Calculated properties

Within r2SCAN+rVV10, SiH2(NEt2)2 adsorbed on α-cristobalite SiO2(101) with 4.9 single silanols per nm² (coverage 0.61 per nm², intact) (remark: this method missed its lab check) is found to have an adsorption energy (negative if bound) of -1.04 eV.